| crystal | symmetry | case | functional | result |
|---|---|---|---|---|
| CaPd9Hg2 | Fmmm | (301) slab | r2SCAN meta-GGA | work function 4.5 eV |
| ScZr2N2 | R-3m | - | r2SCAN meta-GGA | formation energy -1.7 eV/atom |
| CsCoSiO4 | Pna21 | - | r²SCAN+U | density 3.96 g/cm³; energy above competing phases 38 meV/atom |
| Ti4CuGa11 | I4/mmm | - | r2SCAN meta-GGA | density 7.07 g/cm³; energy above competing phases 23 meV/atom; cohesive energy 3.74 eV/atom; states at Fermi level 0.33 per eV per atom |
| CaPdO2 | P4/mmm | - | r2SCAN meta-GGA | net magnetic moment 0.0 μB/atom |
| CrB2 | Pmmn | - | r2SCAN meta-GGA | net magnetic moment 0.0 μB/atom |
| Rh3S8 | R-3 | - | r2SCAN meta-GGA | net magnetic moment 0.0 μB/atom |
| B-Nb2O5 | C2/c | He interstitial | r2SCAN meta-GGA | binding energy of one added He atom -0.96 eV; volume that one added He atom takes up 8.6 Å³; change of the cell's net moment with one He atom added 0.00 μB |
| LiNb2O4H | R-3m | - | r2SCAN meta-GGA | net magnetic moment 0.0 μB/atom |
| Pt3In2P2 | R-3m | (11-20) surface | r²SCAN+rVV10 | work function 5.0 eV |
| Cs2(N3)Br | I4/mmm | (100) slab | r²SCAN+rVV10 | ionization energy 4.8 eV |
| MgHf(BO3)2 | R-3 | - | r2SCAN meta-GGA | shear modulus 87 GPa; Young's modulus 218 GPa |
| Ta3Ir4Zn | P2/m | - | DFT-LDA | net magnetic moment 0.0 μB/atom |
| Ta4VC5 | I4/m | - | revTPSS | density 13.01 g/cm³; states at Fermi level 0.41 per eV per atom |
| Al3NbO4(PO4)2 | C2 | - | r2SCAN meta-GGA | formation energy -2.9 eV/atom |
| Y6PtCl10 | P-1 | start: r²SCAN | GW (G₀W₀@r²SCAN) | calculated band gap 1.4 eV |